Calculated properties

At the DD-RSH-CAM level, the hydrogen interstitial (Hᵢ) in GaAlP₂ in P4̄m2, tetragonal shows a (+/-) charge transition level above the VBM of 1.33 eV and a (+/-) charge transition level below the CBM of 1.07 eV.

According to r2SCAN, a neutral gadolinium-site vacancy (V_Gd) in orthorhombic Gd₂Si₂O₇ in Pnma, orthorhombic (Gd-rich) has a defect formation energy of 16.09 eV.